{"formula": "rhombohedral Li5Tl2", "sg": "R-3m, #166", "xc": "PBEsol + SOC", "ħω_p,a [eV]": 5.4, "plasma energy along the c axis [eV]": 4.7}
{"formula": "orthorhombic Sr(ClO3)2", "sg": "Fdd2, #43", "case": "free carriers (electrons)", "xc": "HSE06 + SOC", "Seebeck coefficient (1e+18 cm⁻³ doping, 900 K) [uV/K]": -780, "Seebeck coefficient (1e+19 cm⁻³ doping, 900 K) [uV/K]": -582, "Seebeck coefficient (1e+20 cm⁻³ doping, 900 K) [uV/K]": -384, "Seebeck coefficient (1e+21 cm⁻³ doping, 900 K) [uV/K]": -189}
{"formula": "monoclinic GaAl2CrS6", "sg": "C2/c, #15", "xc": "DFT (r2SCAN)", "one-dimensional rms displacement of Ga atoms at 0 K [Å]": 0.046, "one-dimensional rms displacement of Al atoms at 0 K [Å]": 0.051, "one-dimensional rms displacement of Cr atoms at 0 K [Å]": 0.042, "one-dimensional rms displacement of S atoms at 0 K [Å]": 0.051}
{"formula": "ZnO", "sg": "P3m1", "xc": "hybrid DFT (HSE06)", "electronic dielectric constant": 3.77, "refractive index": 1.94, "optical birefringence": 0.006, "electronic zero-frequency reflectivity R(0)": 0.102, "electronic dipole polarizability [Å³ per formula unit]": 2.70, "expt.": "ZnO (hexagonal, P63mc): size of the birefringence 0.016 (at 589 nm); ZnO (wurtzite, P63mc): electronic permittivity 3.7 (298 K), refractive index 2.029 (one of two listed values)"}